Computed values

We ran PBEsol ΔSCF on r2SCAN+rVV10 geometries on a C atom (bonded to 3 H and In; C-In 2.14 Å) of intact adsorbed InMe3 on amorphous HfO2 surface with F at an areal density of 6.7 atoms/nm² (adsorbed at a surface density of 0.84 × 10¹⁴ per cm²) (remark: not checked against measurements; one small patch, and a learned potential made the glass; the surface is metastable, as it has a lower form) and found that its core-level C 1s binding-energy shift (relative to C bonded to 3 H and In in gaseous InMe3) is -0.53 eV. We ran PBEsol ΔSCF on r2SCAN+rVV10 geometries on a C atom (in C2H6NSb; bonded to 3 H and N; one of 2 alike) of the adsorbed product of the step O-Sb(NMe2)2* + H → O-Sb(NMe2)* + HNMe2 (earlier: Sb(NMe2)3 binds at O-H and loses NMe2 as HNMe2) on α-cristobalite SiO2(101) with 4.9 single silanols per nm² (coverage 0.61 per nm²) (remark: not checked against measurements; the product may have lower forms; less sure, as electrons probably drifted into a level that the hole pulls down) and found that its core-level C 1s binding-energy shift (relative to C bonded to 3 H and N in gaseous Sb(NMe2)3) is 0.05 eV.